First-principles data

formula  symmetry  system  theory  remark  defect formation enthalpy ΔHf [eV]
LiNbO3-type ZnPbO3  R3c  neutral Pb vacancy, 40-atom cell, from the pure elements  MS0  doubtful: it includes the strain energy of another functional's geometry  7.03
CsSrF3  P4/mbm  neutral point defect Sr_Cs, vs. pure elements, 40 atoms/cell  SevenNet-0 (machine-learned potential)  -  -1.94
Mo4NiCuAl10  Pmmm  neutral point defect V_Mo (site 2 of 3), vs. pure elements, 32 atoms/cell  r²SCAN+rVV10  -  2.15
V7Pd  I4/mmm  neutral point defect v_V (next to 4 Pd and 10 V), V-rich limit, 32-atom supercell  PBEsol  -  2.46
Sc6AgTe2  P-62m  neutral point defect Ag_Sc (4-fold site), vs. pure elements, 27 atoms/cell  r2SCAN  -  0.70
Hf4InTe8  R-3m  neutral point defect V_Hf (site 2 of 2), vs. pure elements, 26 atoms/cell  r²SCAN+SOC  doubtful: it includes the strain energy of another functional's geometry  3.83
V3S5  P1  neutral point defect v_S (site 6 of 10), V-rich limit, 32-atom supercell  PBEsol  -  0.56
Ti5CuAl4  P4/mmm  neutral point defect V_Cu, vs. pure elements, 40 atoms/cell  GAM  doubtful: it includes the strain energy of another functional's geometry  2.40
ordered Hf0.5Ti0.5N  R3m  neutral point defect B_i, vs. pure elements, 28 atoms/cell  r²SCAN+SOC  doubtful: it includes the strain energy of another functional's geometry  1.69
YMn2Si  R3m  neutral Mn vacancy (site 1 of 2), 32-atom cell, from the pure elements  PET-OMat-S (machine-learned potential)  -  1.36
ordered InAs0.75Sb0.25  P1  neutral point defect As_Sb, vs. pure elements, 32 atoms/cell  MACE-MPA-0 (machine-learned potential)  -  -0.28
Ca3Au8Sn3  P-1  neutral point defect V_Au (10-fold site), vs. pure elements, 28 atoms/cell  r2SCAN  -  0.66
Pd5Sn  Cmmm  neutral point defect V_Pd (site 1 of 3), Pd-rich limit, 36-atom supercell  r²SCAN+D3(BJ)-ATM  -  0.86
PdNi3GeSi3  R3  neutral point defect V_Si, vs. pure elements, 32 atoms/cell  MACE-MPA-0 (machine-learned potential)  -  -0.16
NbMo5Pt2  P-4m2  neutral point defect V_Nb, vs. pure elements, 32 atoms/cell  r2SCAN  -  2.88
ZrCrB  P4/nmm  neutral point defect B_i, vs. pure elements, 24 atoms/cell  LAK  doubtful: it includes the strain energy of another functional's geometry  1.34
Sc3Ru2Ni  P4/mmm  neutral point defect H_i, vs. pure elements, 24 atoms/cell  PET-OMat-S (machine-learned potential)  -  -0.53
W3MoS6Se2  P-6m2  neutral Se-on-S antisite (site 3 of 3), 36-atom cell, from the pure elements  r2SCAN  doubtful: it includes the strain energy of another functional's geometry  0.41
Au4GeBi2  P21/m  neutral point defect V_Bi (next to 6 Au and 1 Ge), vs. pure elements, 28 atoms/cell  HSE06  doubtful: it includes the strain energy of another functional's geometry  0.56
Hf2ZrS4Se2  P-3m1  neutral point defect Zr_Hf, vs. pure elements, 36 atoms/cell  LDA  doubtful: it includes the strain energy of another functional's geometry  -0.04
L21 ScNi2Ga  -  neutral point defect V_Sc, vs. pure elements, 32 atoms/cell  MACE-MPA-0 (machine-learned potential)  -  2.58
Fe2Pt  Fd-3m  neutral Fe-on-Pt antisite, 24-atom cell, Pt-rich  PBEsol  -  0.82
RuRh2NiAl4  P4mm  neutral point defect V_Al (next to 6 Al, 4 Rh and 4 Ru), vs. pure elements, 32 atoms/cell  r2SCAN  doubtful  4.04
CsMg4SbBi2  P4/mmm  neutral point defect Cs_i, vs. pure elements, 32 atoms/cell  vdW-DF-C09  doubtful: it includes the strain energy of another functional's geometry  1.81